| Formula | Space group | Case | Method | Remark | Result | measured |
|---|---|---|---|---|---|---|
| SrMg₂Sn₄ | P-1, triclinic | neutral strontium monovacancy, 28-atom simulation cell, with respect to the elemental phases | r²SCAN | - | E_f 2.29 eV | - |
| MgCdZn₂S₄ | I-42m, tetragonal | substitutional copper impurity at the zinc site, substituted fraction x = 1/8 | PBEsol | doubtful | total spin magnetic moment of the cell 0.407 μB; largest atomic spin magnetic moment 0.148 μB | - |
| KNaTa₂O₆ | Fm-3m, cubic | substitutional cesium impurity at the potassium site, substituted fraction x = 1/4 | PBEsol | - | substitution energy 1.39 eV | - |
| Cu₂HgSiSeSTe₂ | Cm, monoclinic | - | HSE06 | - | energy of mixing ΔE_mix (reference states: Cu₂HgSiS₂Te₂ and Cu₂HgSiSe₂Te₂, both in space group Fmm2) -2.375 meV per atom | - |
| Ta₃Ir₅ | Cmmm, orthorhombic | neutral tantalum monovacancy (next to 8 Ir and 4 Ta), simulation box of 32 atoms | r²SCAN | - | N(E) within ~0.4 eV of E_F 0.600 states/eV per atom | - |
| Hf₂CN₄ | P-3m1, trigonal | (11-20)-oriented surface, d_slab = 5.3 Å | HSE06 | - | mean nearest-neighbour (NN) spacing 1.697 Å; film thickness t from the outermost nuclear positions 4.412 Å; minimum nearest-neighbour distance 1.224 Å | - |
| RbKSe5 | Cm | neutral Rb vacancy, 28-atom cell, from the pure elements | HSE06 | doubtful: it includes the strain energy of another functional's geometry | E_f 2.99 eV | - |
| Zr₄InSiC₂ | P-6m2, hexagonal | - | r²SCAN | - | ΔE_f -0.86 eV atom⁻¹ | - |
| Sc₃Al₃SiN₅ | Cm, monoclinic | pair in the close arrangement | r²SCAN | doubtful: it includes the strain energy of another functional's geometry | pair interaction energy (negative = attractive) -5.180 eV | - |
| ZrSn₃S₇Te | P3m1, trigonal | neutral sulfur monovacancy (site 3 of 7), simulation box of 36 atoms | HSE06+D3(BJ) | - | N(E) within ~0.4 eV of E_F 0.143 states/eV per atom | - |
| gamma-TiAl | - | substitutional antimony impurity at the titanium site, substituted fraction x = 1/16 | r²SCAN | - | lattice constant a 2.818 Å; lattice parameter c 4.099 Å; average nearest-neighbor distance at the 12-coordinate dopant site 2.875 Å; relative change in volume per atom 1.358 % | - |
| OsSi₂ | Cmce, orthorhombic | (001)-oriented surface, d_slab = 10.3 Å | HISS | - | calculated bandgap 0.00 eV | bulk OsSi2 (Cmce): band gap 1.4 eV (approximate, from intrinsic conduction, high-temperature resistivity) |